Simulation summary

Nb2Ir2In (P4/mbm) / r²SCAN / electron occupation of the 5p subshell per indium atom 2.3 / indium 5p band centre (filled states only, Fermi level at zero) -3.61 eV
Ba6As2PN (P21/c) / r2SCAN+rVV10 / average volume per atom 35.0 Å³ per atom
Rb5UO5 (C2/m) / r2SCAN+U / visible transmittance T_vis at a film thickness of 10 nm 90 % / width of the hyperbolic frequency range 0.89 eV / mean imaginary dielectric constant ε₂ due to interband transitions at wavelengths of 800 to 2500 nm 0.40
AgPd2O4 (C2/m) / r²SCAN / V_zz(Ag) -12.6 ×10²¹ V/m² / EFG asymmetry (Ag) 0.41
RhIrSn4 (P4/mmm) / r²SCAN / modulus of rigidity (G) 35.5 GPa / Young's modulus (Y) 97.0 GPa / Poisson coefficient 0.37 / crystal density 9.96 g/cm3 / inverse volume compressibility 122 GPa / universal elastic anisotropy index 0.04
ZnAm6Si2S14 (P3) / r²SCAN / Am spin moment magnitude (with SOC) 5.68 Bohr magnetons / net spin moment μ_S from a spin-orbit calculation 35.04 μB per formula unit
La2PdP2 (P63/mmc) / r²SCAN / mean Bader basin volume V_Bader of La 21.8 Å^3 / mean Bader basin volume V_Bader of Pd 20.1 Å^3 / mean Bader basin volume V_Bader of P 27.8 Å^3
Li6Sr3Nb2O11 (Pmma) / r²SCAN / single-crystal elastic constant C11 192 GPa / single-crystal elastic constant C12 52.7 GPa / single-crystal elastic constant C13 58.6 GPa / single-crystal elastic constant C22 193 GPa / single-crystal elastic constant C23 61.5 GPa / single-crystal elastic constant C33 182 GPa
C16H12N2NiO8S4 (P-1) / r2SCAN+rVV10 / electron occupation of the 2p subshell per carbon atom 2.3 / occupied C 2p band center relative to the valence band maximum -6.42 eV / electron occupation of the 2p subshell per oxygen atom 4.6 / occupied O 2p band center relative to the valence band maximum -4.90 eV / electron occupation of the 3p subshell per sulfur atom 4.3 / occupied S 3p band center relative to the valence band maximum -3.00 eV
CsRbSnTe2Se (C2/m) / r2SCAN+rVV10 / ΔE_f -0.91 eV/atom
LaRhIrSb2 (P4/nmm), Mössbauer hyperfine parameters of 193Ir / r²SCAN / Ir IS vs. Ir metal -0.01 mm/s
MgAl4S7 (Pmn21) / r²SCAN / ΔE_f -1.25 eV/atom
C8H14INO2Si (P21) / r2SCAN+rVV10 / ratio of bulk to shear moduli (K/G) 1.99 / speed of longitudinal sound waves 3.07 km s⁻¹ / transverse elastic wave velocity v_t 1.68 km s⁻¹ / average sound velocity 1.88 km s⁻¹ / Debye temperature 258 K / minimum lattice thermal conductivity 0.76 W m⁻¹ K⁻¹
TaPd2Ag (P4/mmm) / r²SCAN / reflectance dip wavelength 440 nm / reflectivity at the dip 45 %
Ba8Sb5Te (I-4) / r2SCAN+rVV10 / single-crystal elastic constant C11 62.5 GPa / single-crystal elastic constant C12 15.1 GPa / single-crystal elastic constant C13 14.7 GPa / single-crystal elastic constant C33 62.0 GPa / single-crystal elastic constant C44 13.5 GPa / single-crystal elastic constant C66 14.4 GPa
YSnSe (I4/mmm) / r2SCAN+rVV10 / ω_p 5.04 eV / root-mean-square Fermi velocity 8.07 ×10⁵ m/s / bulk resistivity × electron mean free path 19.1 ×10⁻¹⁶ Ω m² / lowest Drude plasma frequency 1.46 eV / largest intraband plasma frequency 6.09 eV / product of resistivity and electron mean free path along the most favourable axis 13.5 ×10⁻¹⁶ Ω m²